Simulation summary

rock-salt PbTe [Fm-3m], As substituting for Pb, 1 in 16; r2SCAN; lattice constant a: 6.529 Å; mean distance from the doped site to its 6 nearest neighbours: 3.156 Å; change in volume per atom: -0.400 %
Ti4P3 [I-43d]; PBEsol; density of states within about 0.4 eV of the Fermi level: 0.688 states/eV per atom
LaYRu2Si2 [P4mm]; SCAN (remark: doubtful: it includes the strain energy of another functional's geometry); formation energy: -0.86 eV/atom
Ti6IrCo [I4/mmm], (100) surface, 8.5 Å film; r2SCAN (remark: doubtful); magnetic moment: 0.09 μB/atom